Calculated properties

HSE06 gives Sn2CuCoHf2 in P3m1 a bandgap calculated with spin–orbit coupling (SOC) of 0.00 eV.
r2SCAN+rVV10 shifted to the HSE06 gap gives HeAs2O3 in Fd-3m a long-wavelength refractive index of 1.83, a clamped-ion dielectric permittivity ε(∞) of 3.34, a real part of the complex refractive index at 589 nm of 1.86, an Abbe number of 34, a photon energy hν at the 1 per micron onset of direct absorption of 5.51 eV and a theoretical absorption onset relative to the band gap of 0.23 eV.